Simulation summary

Formula & Symmetry & System & Theory & Result \\
\hline
MgSnIn4S8 & R3m, #160 & neutral S vacancy (V_S) (next to 4 In), 28-atom supercell, referenced to the pure elements & PET-OMat-S (machine-learned potential) & ΔE_f 1.74 eV \\
YNi4Sn6 & I-42m, #121 & (001) slab, d_slab = 9.3 Å & hybrid DFT (HSE06) & electron work function 4.63 eV \\